Simulation summary

NaMg2AlSe4 (space group I-42m); vdW-DF2; mean electron mass 0.20 electron masses
BaMg2Zn2Ge2 (space group R-3m), Sb substituting for Ge, 1 in 8; GGA-PBEsol (remark: doubtful); substitution energy -0.01 eV
Co7Cu3 (space group P3m1); optB88-vdW; density of states within about 0.4 eV of the Fermi level 0.881 states/eV per atom; spin polarisation near the Fermi level -49.61 %; largest spin moment on one atom 1.610 μB
ordered CdSe0.5S0.5 (space group Cmmm); GAM; volume 30.6 Å³ per atom